[DFT (r2SCAN)] Y2AlH2(010) surface (space group No. 63): γ_surf = 0.8 J/m²
[DFT (r2SCAN)] Cu3Ga(100) surface (space group No. 59): γ_surf = 1.3 J/m²
[DFT (r2SCAN)] Ag7Te2Se2(100) surface (space group No. 8): γ_surf = 0.2 J/m²
[DFT (r2SCAN)] CdCrO4(001) surface (space group No. 88), spin-restricted: γ_surf = 0.4 J/m²
[DFT (r2SCAN)] Ba4Ag4Ge2Te9(111) surface (space group No. 55): γ_surf = 0.4 J/m²
[DFT (r2SCAN)] GaAl3O6(001) surface (space group No. 2): γ_surf = 0.8 J/m²
[r²SCAN+rVV10] TiSn15H64(1-21) surface (space group No. 1): γ_surf = 0.1 J/m²
[DFT (r2SCAN)] LaPd2Au(201) surface (space group No. 123): γ_surf = 1.0 J/m²
[DFT (r2SCAN)] TaPt3 (space group P63/mmc), (0001) surface: γ_surf = 1.9 J/m²
[r²SCAN+rVV10] Ag2PbSe3 (space group Cc), (11-2) surface: γ_surf = 0.4 J/m²
[DFT (PBEsol)] TlMo3Te3(12-30) surface (space group No. 176): γ_surf = 0.2 J/m²
[DFT (r2SCAN)] SrSe3(111) surface (space group No. 113): γ_surf = 0.3 J/m²